Computed values

We ran DFT-r2SCAN on LiBiI₄ (Imma, #74) and found that its electron effective mass m* is 0.39 mₑ.

When In3AlGaN5 (Cm) is calculated with DFT-r2SCAN, the electron effective mass m* is 0.11 mₑ.

We ran DFT-PBEsol on Mg₂Cd₆Se₄Te₃S (Cm, #8) and found that its electron effective mass m* is 0.09 mₑ.

When ordered Hf₀.₇₅Zr₀.₂₅S₂ (P3̄m1, #164) is calculated with PBE+D3(BJ), the electron effective mass m* is 0.56 mₑ.